Calculated properties

α-cristobalite SiO2(101) with 4.9 single silanols per nm², reaction O-AlMeCl* + H2O → O-AlMe(OH)* + HCl (co-reactant's ligand exchange; following O-H* + AlMe2Cl → O-AlMeCl* + CH4; the grafted Al is bonded to one O and one OH of the surface), 1.63 nm² cell; transition-state theory on HSE06-D3(BJ)//r²SCAN+rVV10 with a CCSD(T) cluster correction (remark: r2SCAN+rVV10 missed its lab check on barriers; a higher saddle may lie on the way); log10 of the rate constant (s⁻¹) for reaction from the adsorbed state at 400 °C: 2.1